DFT results

[r2SCAN+rVV10] Sr₆Bi₂AsN (P2₁/c, monoclinic): density of states effective mass for electrons = 0.12 m_e, CB effective density of states at 300 K = 1.1e+18 per cm³, energy offset of the second conduction band from the first = 0.25 eV, hole effective mass = 0.73 m_e, density of states effective mass of holes = 0.87 m_e, effective density of states in the valence band at 300 K = 2e+19 per cm³
[r²SCAN] BiPO4 (Pmn21): density of states effective mass for electrons = 1.1 m_e, CB effective density of states at 300 K = 3e+19 per cm³, energy offset of the second conduction band from the first = 0.51 eV, hole effective mass = 0.82 m_e, density of states effective mass of holes = 1.6 m_e, effective density of states in the valence band at 300 K = 5e+19 per cm³
[r2SCAN+U] RbBe₂UCl₈ (R-3, rhombohedral): density of states effective mass for electrons = 19 m_e, CB effective density of states at 300 K = 2.1e+21 per cm³, energy of the next same-spin conduction band above the lowest conduction band = 0.01 eV, energy separation to the opposite-spin conduction band minimum = 0.72 eV, density of states effective mass of holes = 29 m_e, effective density of states in the valence band at 300 K = 3.9e+21 per cm³
[r2SCAN+rVV10] C₆H₁₂N₂O₈S₂ (P-1, triclinic): density of states effective mass for electrons = 6.2 m_e, CB effective density of states at 300 K = 3.9e+20 per cm³, energy offset of the second conduction band from the first = 0.06 eV, hole effective mass = 14 m_e, density of states effective mass of holes = 11 m_e, effective density of states in the valence band at 300 K = 9.2e+20 per cm³
[r2SCAN+U] RbInUBr₆ (P-31c, trigonal): density of states effective mass for electrons = 14 m_e, CB effective density of states at 300 K = 1.3e+21 per cm³, energy of the next same-spin conduction band above the lowest conduction band = 0.00 eV, energy separation to the opposite-spin conduction band minimum = 0.99 eV, hole effective mass = 4.6 m_e, density of states effective mass of holes = 3.3 m_e
[r2SCAN+rVV10] CsMgInCl6 (P312): density of states effective mass for electrons = 0.89 m_e, CB effective density of states at 300 K = 2.1e+19 per cm³, energy offset of the second conduction band from the first = 2.07 eV, hole effective mass = 6.4 m_e, density of states effective mass of holes = 24 m_e, effective density of states in the valence band at 300 K = 2.9e+21 per cm³
[r2SCAN+U] Ba₂Ti₆O₁₃ (C2/m, monoclinic): density of states effective mass for electrons = 8.0 m_e, CB effective density of states at 300 K = 5.6e+20 per cm³, energy of the next same-spin conduction band above the lowest conduction band = 0.01 eV, hole effective mass = 15 m_e, density of states effective mass of holes = 11 m_e, effective density of states in the valence band at 300 K = 9.4e+20 per cm³
[r²SCAN] Rb₃Pd₂F₇ (I4/mmm, tetragonal): density of states effective mass for electrons = 11 m_e, CB effective density of states at 300 K = 9.5e+20 per cm³, energy of the next same-spin conduction band above the lowest conduction band = 0.00 eV, hole effective mass = 2.8 m_e, density of states effective mass of holes = 15 m_e, effective density of states in the valence band at 300 K = 1.5e+21 per cm³
[r2SCAN+rVV10] ordered Rb₀.₅K₀.₅ZnSb (P-3m1, trigonal): density of states effective mass for electrons = 0.15 m_e, CB effective density of states at 300 K = 1.5e+18 per cm³, energy offset of the second conduction band from the first = 0.04 eV, hole effective mass = 0.34 m_e, density of states effective mass of holes = 0.92 m_e, effective density of states in the valence band at 300 K = 2.2e+19 per cm³
[r²SCAN] ordered Cd₀.₂₅Zn₀.₇₅Se (P-43m, cubic): density of states effective mass for electrons = 0.12 m_e, CB effective density of states at 300 K = 1.1e+18 per cm³, energy offset of the second conduction band from the first = 1.76 eV, hole effective mass = 0.75 m_e, density of states effective mass of holes = 2.2 m_e, effective density of states in the valence band at 300 K = 8.3e+19 per cm³
[r²SCAN] K₂Cu₄Sc₄S₉ (C2/m, monoclinic): density of states effective mass for electrons = 2.0 m_e, CB effective density of states at 300 K = 7.3e+19 per cm³, energy offset of the second conduction band from the first = 0.50 eV, hole effective mass = 0.79 m_e, density of states effective mass of holes = 0.94 m_e, effective density of states in the valence band at 300 K = 2.3e+19 per cm³
[r2SCAN+rVV10] TlAgPuBr₆ (P-31c, trigonal): density of states effective mass for electrons = 13 m_e, CB effective density of states at 300 K = 1.2e+21 per cm³, energy of the next same-spin conduction band above the lowest conduction band = 0.00 eV, energy separation to the opposite-spin conduction band minimum = 1.22 eV, hole effective mass = 1.5 m_e, density of states effective mass of holes = 1.4 m_e
[r²SCAN] Ba₇H₁₂Br₂ (P-6, hexagonal): density of states effective mass for electrons = 4.6 m_e, CB effective density of states at 300 K = 2.4e+20 per cm³, energy offset of the second conduction band from the first = 0.02 eV, hole effective mass = 2.9 m_e, density of states effective mass of holes = 6.0 m_e, effective density of states in the valence band at 300 K = 3.6e+20 per cm³
[r2SCAN+U] BaCrF5 (C2/c): density of states effective mass for electrons = 7.5 m_e, CB effective density of states at 300 K = 5.1e+20 per cm³, energy of the next same-spin conduction band above the lowest conduction band = 1.00 eV, hole effective mass = 37 m_e, density of states effective mass of holes = 21 m_e, effective density of states in the valence band at 300 K = 2.4e+21 per cm³
[r²SCAN] Li₄TcH₅ (I4/m, tetragonal): density of states effective mass for electrons = 3.1 m_e, CB effective density of states at 300 K = 1.4e+20 per cm³, energy offset of the second conduction band from the first = 0.78 eV, hole effective mass = 1.7 m_e, density of states effective mass of holes = 5.1 m_e, effective density of states in the valence band at 300 K = 2.9e+20 per cm³
[r2SCAN+rVV10] Al₂PuCl₈ (C2/c, monoclinic): density of states effective mass for electrons = 19 m_e, CB effective density of states at 300 K = 2e+21 per cm³, energy of the next same-spin conduction band above the lowest conduction band = 0.00 eV, energy separation to the opposite-spin conduction band minimum = 0.63 eV, density of states effective mass of holes = 13 m_e, effective density of states in the valence band at 300 K = 1.2e+21 per cm³